Computed values

With B2GP-PLYP-D3(BJ)//ωB97X-D3(BJ), we obtain for the gas-phase dissociative electron attachment e⁻ + SnCp(OH) → Sn(OH) + Cp⁻ (remark: not checked against measurements) a 0 K thermochemical threshold energy of 0.98 eV.
Calculations on the gas-phase dissociative ionization e⁻ + MgEt(NH2) → MgEt⁺ + NH2 + 2 e⁻ with CCSD(T)//ωB97X-D3(BJ) (remark: not checked against measurements) yield a 0 K thermochemical threshold energy of 10.03 eV.
Calculations on dissociative electron attachment to gas-phase Sn(O)H yielding SnH⁻ + O with PBE0-D3(BJ)//ωB97X-D3(BJ) (remark: not checked against measurements) yield a 0 K thermochemical threshold energy of 2.35 eV.
With ωB97M-V//ωB97X-D3(BJ), we obtain for the loss of H⁻ from RuH(CO) on gas-phase electron attachment to leave neutral Ru(CO) (remark: not checked against measurements) a 0 K thermochemical threshold energy of 2.03 eV.